crystal, space group, theory, result
PtCuSi, "Pnma, orthorhombic", r2SCAN meta-GGA, calculated band-gap energy 0.0 eV
AsTe, Fm-3m, DFT (PBEsol), clean-limit coherence length 156 nm; twice the first moment of the Eliashberg function α²F(ω) 139 meV²; superconducting gap anisotropy on the Fermi surface 39 %; London penetration depth λ_L in the clean limit 24 nm; ω_log 11.3 meV; J_d (clean limit) 113 MA/cm²
Ga2Se3, "R3m, rhombohedral", r2SCAN+rVV10, exfoliation energy normalised by in-plane area 19.6 meV/Å²
LuPtGe, "Pnma, orthorhombic", r2SCAN meta-GGA, planar-surface α_s 49 %; −ε_1/ε_2 at 633 nm 0.00; reflectivity at 633 nm 42 %; visible light transmission (VLT) at 10 nm film thickness 33 %; polarization contrast in reflectance at 633 nm 22 points
Li5Pd4Zn2Ga7, "P-3m1, trigonal", "PBEsol, quasi-harmonic to first order", "average linear thermal expansion coefficient at 300 K (PBEsol) 20.1 10⁻⁶/K; Grüneisen γ (PBEsol, 300 K) 1.96; PBEsol thermal pressure coefficient at 300 K 5.32 MPa/K"
NiCr2S4, C2/m, r2SCAN meta-GGA, hole effective mass in the heaviest direction 3.80 mₑ; separation ΔE between the top valence band and the next lower band at the hole band edge 0.25 eV; minimum energy separation to the next conduction band for states near the CBM 0.27 eV; smallest separation ΔE_min to the next band for near-edge hole states 0.10 eV
Pd5InSi, "P4/mmm, tetragonal", r2SCAN meta-GGA, volume per atom 16 Å³/atom
Ni2GaAl2Si, "P-4m2, tetragonal", "r2SCAN, for the best-conducting or the mean polarisation", E_pl of the lowest plasmon mode (best-conducting or average polarization) 17.30 eV